A Sb substitutional on In (Sb_{In}) in indium nitride was studied in DD-RSH-CAM, where its d_NN(Sb–N) at q = +2 equals 2.02 Å and its Sb displacement from the ideal lattice site, charge state +2 equals 0.01 Å.

Within DFT-HSE06, a Sb substitutional on Sc (Sb_{Sc}) in Al7 N8 Sc1 (Cm, No. 8) (ordered phase of the alloy) is found to have a d_NN(Sb–N) at q = -2 of 2.12 Å and a Sb displacement from the ideal lattice site, charge state -2 of 0.43 Å.

Within DD-RSH-CAM, a Sb substitutional on Al (Sb_{Al}) in Al7 Ga1 N8 (Cm, No. 8) (ordered compound, not a random alloy, Wyckoff site 4b, 4 × N at d_avg = 1.89 Å) is found to have a d_NN(Sb–N) at q = +2 of 1.96 Å, a Sb displacement from the ideal lattice site, charge state +2 of 0.01 Å, a d_NN(Sb–N) at q = +1 of 2.03 Å, a Sb displacement from the ideal lattice site, charge state +1 of 0.16 Å, a d_NN(Sb–N) at q = 0 of 2.05 Å and a Sb displacement from the ideal lattice site, charge state 0 of 0.07 Å.